Calculated properties

the exchange reaction MoI4(g) + BH3(g) → MoHI3(g) + BH2I(g) was studied in ωB97X-D3(BJ), where its first reactant's reacting Mo–I bond length equals 2.53 Å, its Mayer bond order of the reacting Mo-I bond in the first reactant equals 1.28, its atomic charge of Mo in the first reactant from Hirshfeld population analysis equals 0.34 e, its B–H bond length (reacting bond, second reactant) equals 1.20 Å, its Mayer bond order of the second reactant's reacting boron–hydrogen bond equals 0.98 and its Hirshfeld charge of the boron atom in the second reactant equals 0.18 e.

the insertion reaction MoO2I2 + SiH2 → MoO2(SiH2I)I in the gas phase was studied in ωB97X-D3(BJ), where its first reactant's reacting Mo–I bond length equals 2.57 Å, its Mayer bond order of the reacting Mo-I bond in the first reactant equals 1.12 and its atomic charge of Mo in the first reactant from Hirshfeld population analysis equals 0.75 e.

the activated complex of the gas-phase reaction in which SiH4 silylates MoI4 to yield Mo(SiH3)I3 and HI (on the triplet potential energy surface) was studied in ωB97X-D3(BJ), where its Mo-I distance (breaking bond) equals 2.96 Å, its breaking-bond Mo-I MBO equals 0.50, its H-Si distance (breaking bond) equals 2.31 Å, its breaking-bond H-Si MBO equals 0.06, its forming Mo–Si bond length equals 2.54 Å and its MBO(Mo···Si) for the bond being formed equals 0.93.